First-principles data

* β-silicon carbide, Cu incorporated on the Si sublattice, net magnetization 2 μB (q = +1), 3 μB (q = 0): HISS (remark: the spin is unsure; such values missed their lab check) vertical transition energy for radiative electron capture, initial charge state +1 2.26 eV, Franck-Condon photoionization energy for electron release from charge 0 2.72 eV, vertical hole photoionization energy of the defect in charge state +1 0.50 eV
* diamond (carbon), Sn-H pair (Sn_C–H_i), net magnetization 0 μB (q = +1), 1 μB (q = 0): DD-r2SCAN (remark: the pair isn't bound at some charges; such values missed their lab check) vertical transition energy for radiative electron capture, initial charge state +1 1.96 eV, Franck-Condon photoionization energy for electron release from charge 0 4.46 eV, vertical transition energy for radiative hole capture, initial charge state 0 1.12 eV, vertical hole photoionization energy of the defect in charge state +1 3.62 eV
* monoclinic HfO2 (P21/c), Si on Hf's site next to Si on Hf's site, net spin 1 μB at charge +1 and 0 μB at charge 0: HSE06 (remark: such energies were too low in their lab check) vertical transition energy for radiative electron capture, initial charge state +1 3.00 eV
* α-alumina, La-vacancy pair (La_Al–V_O), net magnetization 1 μB (q = +3), 0 μB (q = +2): r2SCAN (remark: one charge would lose its carrier to a band; such energies were too low in their lab check) vertical transition energy for radiative electron capture, initial charge state +3 6.30 eV, vertical hole photoionization energy of the defect in charge state +3 0.85 eV
* wurtzite gallium nitride (P63mc), Ge-vacancy pair (Ge_Ga–V_Ga), net magnetization 2 μB (q = 0), 1 μB (q = -1): HSE06 (remark: such energies were too low in their lab check) vertical transition energy for radiative electron capture, initial charge state 0 1.15 eV, Franck-Condon photoionization energy for electron release from charge -1 2.26 eV, vertical transition energy for radiative hole capture, initial charge state -1 0.95 eV, vertical hole photoionization energy of the defect in charge state 0 2.06 eV
* β-gallium oxide, Ti-H pair (Ti_Ga–H_i), Ga site type: 6 × O at mean 2.00 Å, spin polarization 0 μB at q = +2 and 1 μB at q = +1, metastable minimum used for q = +1: HSE06 (remark: the pair isn't bound at some charges; the host also self-traps holes; such energies were too low in their lab check) vertical transition energy for radiative hole capture, initial charge state +1 2.12 eV
* cubic BAs (F-43m), Mn on B's site, net spin 4 μB at charge 0 and 5 μB at charge -1: HISS (remark: such values missed their lab check) vertical transition energy for radiative electron capture, initial charge state 0 1.53 eV, Franck-Condon photoionization energy for electron release from charge -1 1.74 eV, vertical transition energy for radiative hole capture, initial charge state -1 0.41 eV, vertical hole photoionization energy of the defect in charge state 0 0.62 eV
* hexagonal lanthanum oxide, N incorporated on the O sublattice, net magnetization 1 μB (q = +2), 0 μB (q = +1): HSE06 (remark: one charge is never the lowest (negative U); the host also self-traps holes; such energies were too low in their lab check) vertical transition energy for radiative hole capture, initial charge state +1 0.78 eV, vertical hole photoionization energy of the defect in charge state +2 3.31 eV
* β-silicon nitride, C-Ge pair (C_Si–Ge_Si), net magnetization 1 μB (q = -1), 0 μB (q = -2): HISS (remark: such values missed their lab check) vertical transition energy for radiative electron capture, initial charge state -1 0.25 eV, Franck-Condon photoionization energy for electron release from charge -2 3.90 eV, vertical transition energy for radiative hole capture, initial charge state -2 2.73 eV, vertical hole photoionization energy of the defect in charge state -1 6.37 eV
* c-silicon, C-Pt pair (C_Si–Pt_Si), net magnetization 0 μB (q = 0), 1 μB (q = -1): HSE06 (remark: such energies were too low in their lab check) vertical transition energy for radiative electron capture, initial charge state 0 0.09 eV, Franck-Condon photoionization energy for electron release from charge -1 0.31 eV, vertical transition energy for radiative hole capture, initial charge state -1 0.83 eV, vertical hole photoionization energy of the defect in charge state 0 1.05 eV
* bixbyite yttrium oxide, Cl incorporated on the O sublattice, net magnetization 0 μB (q = +1), 1 μB (q = 0): DD-r2SCAN (remark: the host also self-traps holes; such values missed their lab check) vertical transition energy for radiative hole capture, initial charge state 0 4.24 eV
* monoclinic ZrO2 (P21/c), Be on Zr's site, net spin 1 μB at charge -1 and 0 μB at charge -2: HISS (remark: it has rearranged away from the named sites; one charge is never the lowest (negative U); such values missed their lab check) vertical transition energy for radiative electron capture, initial charge state -1 3.10 eV, Franck-Condon photoionization energy for electron release from charge -2 6.04 eV